| compound | symmetry | system | experiment | functional | theoretical VBM–CBM gap [eV] |
|---|---|---|---|---|---|
| zinc blende CdSe | - | biaxial ε_∥ = -3%, (111) plane | unstrained CdSe (sphalerite, F-43m): band gap = 1.7 eV (300 K, direct) | PBE0 | 1.83 |
| monoclinic AgBO₂ | No. 9 | - | - | M11 | 8.43 |
| hexagonal CaO | No. 194 | biaxial ε_∥ = -0.75%, (0001) plane | unstrained CaO (rock-salt, Fm-3m): band gap = 7.09 eV | hybrid DFT (HSE06) | 4.89 |
| cubic ordered Sr₀.₇₅Ca₀.₂₅O | No. 221 | - | - | mBEEF | 4.06 |
| Cd2Hg2SeTe3 | Pmm2 | - | - | hybrid DFT (HSE06) | 0.58 |
| HfCl4 | I41/amd | - | - | hybrid DFT (HSE06) | 4.19 |
| tetragonal La₂W₄PbSiGe₂C₂ | No. 107 | - | - | HISS | 0.00 |
| hexagonal YTeF | No. 186 | with the lattice vectors of YSeF | - | DSH | 2.69 |
| triclinic ScBr₂Cl | No. 1 | - | - | DFT (r2SCAN) | 3.44 |
| tetragonal Rb₂Ca₂SbBi | No. 99 | - | - | DFT (PBEsol) | 1.25 |
| tetragonal Mg₃Au₂In | No. 123 | - | - | DFT (r2SCAN) | 0.00 |
| tetragonal V₃TiRh₂ | No. 99 | - | - | DFT (PBEsol) | 0.00 |
| orthorhombic TaW | No. 67 | - | - | hybrid DFT (HSE06) | 0.00 |
| rhombohedral Nb₃C₂ | No. 160 | with the lattice vectors of Zr₃C₂ | - | v2-sregTM | 0.00 |
| rhombohedral InBiS₂ | No. 160 | - | - | DFT (r2SCAN) | 1.05 |
| CdSnO3 | Cmcm | on the lattice of SrSnO3 | unstrained CdSnO3 (perovskite): band gap = 3.0 eV | hybrid DFT (HSE06) | 1.71 |
| Ca2TaNO3 | Cmcm | on the lattice of Sr2TaNO3 | - | GW (G0W0 from r²SCAN) | 2.05 |
| Zn5SSe2Te2 | I4mm | - | - | DFT (PBEsol) | 0.00 |
| hexagonal AgRu₂ | No. 194 | - | - | hybrid DFT (HSE06) | 0.00 |
| SrCaAgP | F-43m | - | - | B3PW91 | 0.62 |
| tetragonal Na₂LiNbS₄ | No. 111 | - | - | DFT (PBEsol) | 2.75 |
| monoclinic CuAgCdSiS₂Te₂ | No. 5 | - | - | HISS+SOC | 1.40 |
| LaCu4Pd | F-43m | on the lattice of LaPt4Pd | - | hybrid DFT (HSE06) | 0.00 |
| orthorhombic InGaTeS₂ | No. 36 | - | - | r²SCAN+D3(BJ)+SOC | 1.48 |